First-principles data

1. titanium substituting for nickel at the coincidence interface of NiAl(110) with N-terminated wurtzite-type AlN(000-1), interfacial solute density of one atom per 0.93 nm², 8:11 surface cells in coincidence at 12.4°, AlN side strained by 3.7% and -2.7%: PBEsol (remark: the same calculation in r2SCAN missed its lab check; an idealized interface, with no sites tried inside the AlN; the conductor would break within itself first) Rice-Wang change in the work of separation per solute atom (negative if embrittling) (solute on the NiAl fracture surface) -0.53 eV
2. P at the Σ9 (111)/(-1-15)[1-10] asymmetric tilt grain boundary in fcc Cu, one solute atom per 1.00 nm²: r2SCAN (remark: only its sign was checked against measurements) Rice-Wang change in the work of separation per solute atom (negative if embrittling) (solute at its most stable site on either fracture surface) -0.77 eV, change in the work of separation per area (solute at its most stable site on either fracture surface) -0.12 J/m²
3. Hf solute at the (10-12)[1-210] symmetrical tilt grain boundary in hcp Ru, 1 solute atom per 0.69 nm²: RPBE (remark: only its sign in r2SCAN was checked against measurements) Rice-Wang change in the work of separation per solute atom (negative if embrittling) (solute at its most stable site on either fracture surface) -0.18 eV
4. substitutional Mo on the Ni sublattice at the Σ5 (310)/[001] STGB in fluorite NiSi2, 1 solute atom per 0.92 nm²: r2SCAN (remark: not checked against measurements; may depend strongly on the coverage; the fracture surfaces are metastable; the cut leaves faces that lie above the crystal's plain ones) Rice-Wang change in the work of separation per solute atom (negative if embrittling) (solute at its most stable site on either fracture surface) -0.02 eV, change in the work of separation per area (solute at its most stable site on either fracture surface) 0.00 J/m², free-surface segregation energy from a substitutional site in bulk NiSi2 (negative if bound) (solute at its most stable site on either fracture surface) -0.98 eV